DFT results

r²SCAN+rVV10 gives BaSrRu2O6 [P4/mmm, no. 123] a magnetic moment per atom of 0.42 μB per atom.
r²SCAN+rVV10 gives WNb3 [R-3m] a density of states N(E) averaged over approximately E_F ± 0.2 eV of 1.092 states/eV per atom and an average band velocity magnitude at E_F of 5.744 10⁵ m/s.
GGA-PBE predicts that PtNi5 [Pmmm] (-3% uniaxial strain along [001]) has a volume per atom of 11.7 Å^3/atom.
HSE06+D3(BJ) gives titanium orthosilicate [Pmma, no. 51] a theoretical energy band gap of 4.92 eV.